Simulation summary

At the r2SCAN meta-GGA level, Cu<sub>3</sub>AlTe<sub>4</sub> (Pmn2<sub>1</sub>) shows a volume per atom of 26 Å³ per atom.

At the r2SCAN meta-GGA level, SrNbO<sub>3</sub>(1 0 0) surface (Imma) shows an E<sub>surf</sub> of 1.6 J/m2.

According to r²SCAN, for the best-conducting or the mean polarisation, Sc3Se3S (I4132) (wavelength: 1000, thickness: 10) has an energy of the lowest-lying plasmon mode for the most conducting or the mean polarization of 1.19 eV.

According to r2SCAN meta-GGA, Li6Pd5As (C2/m) has a r2SCAN square-wire resistivity ρ (w = 8 nm, T = 300 K) of 16.3 μΩ·cm.

According to r²SCAN, quasi-harmonic to first order, LiPd<sub>2</sub>Be<sub>15</sub> (P-6m2) has an average linear CTE at 300 K (r2SCAN) of 11.4 ppm/°C, an average linear thermal expansion coefficient from 300 to 1000 K calculated with r2SCAN of 14.5 ppm/°C, a Grüneisen γ (300 K, r²SCAN) of 1.32 and a thermal pressure coefficient αK_T at 300 K calculated with r²SCAN of 4.13 MPa/K.

At the r2SCAN meta-GGA level, Y5SeS4 (I4/m) shows a G of 46 GPa and a Young's modulus E of 120 GPa.

According to perturbation theory (r²SCAN), RhGeTe (Pbca) has an ion-clamped dielectric constant passed to AMSET of 22.7.

At the r2SCAN meta-GGA level, BaSiO3 (P-1) shows a computed min. direct gap of 4.92 eV.

At the HSE06 hybrid DFT level, Na<sub>5</sub>VS<sub>4</sub> (P2<sub>1</sub>/m) shows a computed energy gap of 2.8 eV.

At the HSE06 hybrid DFT level, Er<sub>2</sub>HfS<sub>5</sub> (C2/m) (remark: 4f levels left out) shows a computed energy gap of 2.1 eV.

At the r²SCAN+rVV10 level, Cu<sub>3</sub>Se<sub>4</sub> (P-3m1) shows a magnetic moment per atom of 0.0 μ_B/atom.

At the r2SCAN meta-GGA level, YCoC(1 0 0) surface (P4/mmm) shows an E<sub>surf</sub> of 1.3 J/m2.

According to r²SCAN+U, at 300 K with vibrations, AlTiB<sub>2</sub>O<sub>6</sub> (C2/c) has a vibrationally corrected r²SCAN+U equilibrium volume at 300 K of 8.06 Å³ per atom.

At the r²SCAN+rVV10 level, Pt<sub>3</sub>Zn<sub>2</sub>Te (I4/mmm) shows a G of 52 GPa and a Young's modulus E of 131 GPa.

At the DFT (PBEsol) level, α-ZrCr<sub>2</sub>(1 0 0) surface (spin-paired calculation) shows an E<sub>surf</sub> of 3.0 J/m2.

According to r²SCAN+rVV10, GePo (P2<sub>1</sub>3) has a formation energy per atom of 0.1 eV atom⁻¹.

At the DFT-LDA level, Na<sub>2</sub>Pd<sub>3</sub>B (P6/mmm) shows a B<sub>0</sub> of 75 GPa.

At the r2SCAN meta-GGA level, Ba<sub>3</sub>SrHf<sub>4</sub>O<sub>12</sub> (Im-3m) shows a magnetic moment per atom of 0.0 μ_B/atom.

According to r²SCAN+rVV10, HfTi<sub>2</sub>B<sub>6</sub> (P6/mmm) has a formation energy per atom of -1.1 eV atom⁻¹.

According to HSE06 with spin-orbit coupling, MgTe (P4/nmm) has a computed energy gap of 2.2 eV. In experiments on MgTe (phase not stated), the band gap is 3.6 eV.

According to r²SCAN+rVV10, TlHg<sub>3</sub>Cd<sub>3</sub>SnAs<sub>3</sub>Se<sub>12</sub> (R3) has a computed energy gap of 2.0 eV.

According to r²SCAN+rVV10, CaO2 (I41/acd) has a ρ of 3.19 g/cm3, an E<sub>compound</sub> − E<sub>competing</sub> phases of 45 meV atom⁻¹ and a cohesive energy (E<sub>coh</sub>) of 4.82 eV atom⁻¹. As measured, CaO2 (I4/mmm) has a density of 3.23 g/cm³.

According to r²SCAN+U, from the elastic constants, GaCrF<sub>6</sub> (P312) has a polycrystalline longitudinal sound velocity of 6.08 km/s, a polycrystalline transverse sound velocity of 3.56 km/s and a Debye characteristic temperature from elastic data of 523 K.

According to r2SCAN meta-GGA, Bi<sub>3</sub>Ti<sub>3</sub>O<sub>11</sub>(1 0 0) surface (Pn-3) has an E<sub>surf</sub> of 0.7 J/m2.